formula & space group & case & theory & remark & energy measured from that of the Cm ordering with an unlike-pair fraction of 46% [meV per atom] \\
\hline
Al$_{2}$GaInSb$_{4}$ & P1 & P1 ordering, 58% unlike pairs & GGA-PBE & - & -0.931 \\
AsGa$_{4}$PSb$_{2}$ & P1 & Cm ordering, 54% unlike pairs & LDA & - & -23.10 \\
CdHgS$_{4}$Zn$_{2}$ & P1 & Cm ordering, 54% unlike pairs & GGA-PBE & doubtful: it includes the strain energy of another functional's geometry & -20.34 \\